Calculated properties

- Ba7Sr6Hg(O2)14 in #2: r²SCAN electronic permittivity by r2SCAN 3.43
- scheelite-type barium molybdate(VI): r²SCAN electronic permittivity by r2SCAN 3.38
- ordered Sn1.5Ge1.5N4 in #166: r²SCAN electronic permittivity by r2SCAN 6.90
- lithium aluminum carbide (LiAlC) in #62: r²SCAN electronic permittivity by r2SCAN 6.76
- Ca3GeO5 in #130: r²SCAN electronic permittivity by r2SCAN 3.23
- radium tungsten sulfide (RaWS4) in #142: r²SCAN electronic permittivity by r2SCAN 3.88
- ordered In0.5Al0.5N in #26: r²SCAN electronic permittivity by r2SCAN 5.48
- cesium samarium sulfide (CsSmS2) in #194: r²SCAN electronic permittivity by r2SCAN 4.69
- calcium lead zirconium oxide (Ca2PbZrO6) in #146: r²SCAN electronic permittivity by r2SCAN 4.27
- palladium gallium aluminum oxide (PdGa5Al3O14) in #8: r²SCAN electronic permittivity by r2SCAN 4.04
- KNaHfGeO5 in #4: r²SCAN electronic permittivity by r2SCAN 3.24
- BeSiN2 in Pca21: r²SCAN electronic permittivity by r2SCAN 4.29